Calculated properties

* Li₂CdSn in F4̄3m, #216: optB88-vdW V/N 20.0 Å3/atom
* BaAuZn2 in R-3m: DFT (PBEsol) electron-phonon resistivity at 300 K 62.8 uOhm cm